DFT results

Calculations on Cd3Hg2S2Te3 (Cm) (+1.5% biaxial strain in the (001) plane) with PET-OMat-S (machine-learned potential) yield an energy relative to the unstrained structure of 1.856 meV atom⁻¹ and a mean in-plane stress σ∥ (positive = tensile) of 0.602 GPa.
With GFN1-xTB (tight binding), we obtain for ordered In0.4Ga0.6N (No. 160) (+2% biaxial strain parallel to (0001)) an energy relative to the unstrained structure of 5.898 meV atom⁻¹ and a mean in-plane stress σ∥ (positive = tensile) of 3.154 GPa.
With PET-OMAD-S (machine-learned potential), we obtain for ordered W0.5Mo0.5Al5 (No. 149) (+1% biaxial strain parallel to (0001)) an energy relative to the unstrained structure of 2.356 meV atom⁻¹ and a mean in-plane stress σ∥ (positive = tensile) of 2.459 GPa.
With non-SCC DFTB (tight binding), we obtain for β-tridymite SiO2 (P63/mmc) (+2.4% uniaxial strain along [11-20], other dimensions held) an energy relative to the unstrained structure of 6.926 meV atom⁻¹ and a uniaxial stress (tension positive) of 5.635 GPa.
Calculations on CoIrRuTa (No. 47) (under uniaxial strain of +3.6% in the [010] direction) with PET-OMat-S (machine-learned potential) yield an energy relative to the unstrained structure of 13.08 meV atom⁻¹ and a uniaxial stress (tension positive) of 8.117 GPa.
With PBE, we obtain for ordered Sc0.8In0.2N (No. 166) (+1.6% biaxial strain parallel to (0001)) an energy relative to the unstrained structure of 7.964 meV atom⁻¹ and a mean in-plane stress σ∥ (positive = tensile) of 6.763 GPa.
With PET-OMat-S (machine-learned potential), we obtain for Al3InSc2N6 (No. 8) (-1.5% biaxial strain parallel to (001)) an energy relative to the unstrained structure of 5.825 meV atom⁻¹ and a mean in-plane stress σ∥ (positive = tensile) of -6.109 GPa.
Calculations on ZnPbSe2 (No. 166) ((0001) in-plane biaxial strain of -3.6%, no out-of-plane cell relaxation) with revPBE+D3(BJ) yield an energy relative to the unstrained structure of 29.40 meV atom⁻¹ and a mean in-plane stress σ∥ (positive = tensile) of -6.087 GPa.